Simulation summary

HSE06 gives interstitially incorporated O close to where the SiO$_2$ film meets the 4H-SiC(1$\bar{1}$00) substrate (5.5 Å into the 4H-SiC from interface 2, bonded to 1 C + 1 Si at charge 0, bonded to 4 Si at charge -2) (remark: one site in one model; one charge is only metastable; this method missed its lab check) a 0/-1 trap level above the valence band edge of 4H-SiC of 3.48 eV, an ε(0/-1) relative to the conduction band minimum of 4H-SiC, measured downward of -0.34 eV, a trap energy E$_T$ − E$_V$ for the 0/-1 transition, with respect to the a-SiO$_2$ valence band of 5.97 eV and an energy from the 0/-1 transition level up to the amorphous SiO$_2$ CBM of 1.51 eV.